Calculated properties

Formula, Symmetry, Case, Theory, Energy of formation [eV/atom], observed
(SrxCa1−x)2SiO4 (x = 0.125), P21/c, randomly mixed alloy, r²SCAN, -3.31, -
V0.25Mn0.75B2, P6/mmm, random alloy, r²SCAN, -0.42, -
YxLa1−xB4 (x = 0.25), P4/mbm, randomly mixed alloy, r²SCAN, -0.63, -
BaSrZn3, Cmcm, -, r2SCAN+rVV10, -0.19, -
Cu2Zn0.625Mg0.375SiS4, Pmn21, random alloy, r²SCAN, -0.74, -
brannerite-type manganese metavanadate, -, -, r2SCAN+U, -2.33, "formation enthalpy -477.9 kcal/mol, or -2.303 eV/atom (powder, 298.15 K, from the elements, solution calorimetry)"
YScO3, Pnma, -, r²SCAN, -3.85, -
MgWxMo1−xO4 (x = 0.25), P2/c, randomly mixed alloy, r²SCAN, -2.53, -
LaTixPd1−xO3 (x = 0.25), Pnma, randomly mixed alloy, r2SCAN+U, -2.63, -
C22H24Er2O16, P-1, -, r2SCAN+rVV10, -0.85, -
BaAgP0.233Sb0.767, P63/mmc, random alloy, r2SCAN+rVV10, -0.90, -
ScSbSe3, P21/m, -, r2SCAN+rVV10, -1.11, -
BaNb5O8, P4/m, -, r²SCAN, -2.72, -
CaVxTi1−xO3 (x = 0.25), Pnma, randomly mixed alloy, r2SCAN+U, -3.32, -
MnAu4, I4/m, -, r²SCAN, -0.20, -
Sr3Si0.875Ge0.125O, Pnma, randomly mixed alloy, r2SCAN+rVV10, -1.54, -